Simulation summary

1. orthorhombic La4SOSe4 (space group Amm2): SevenNet-l3i5+D3(BJ) (machine-learned potential) E_f -2.34 eV per atom
2. orthorhombic TaNb2Ge6 (space group C222): OFR2 E_f -0.30 eV per atom
3. cubic Cr4SnS8 (space group F-43m): DFT (r2SCAN) E_f -0.92 eV per atom
4. monoclinic ordered Mg0.5Zn0.25Cd0.25S (space group Cm): DFT (LDA) (remark: doubtful: it includes the strain energy of another functional's geometry) E_f -1.13 eV per atom